Simulation summary

MACE-MPA-0 (machine-learned potential) run on TiBiO3 [R3m, no. 160] finished: C44 = 45.36 GPa, ν_VRH = 0.308, polycrystalline longitudinal sound velocity = 4.700 km/s, S-wave velocity of the polycrystalline material = 2.474 km/s, elastic Debye temperature θ_D = 349.2 K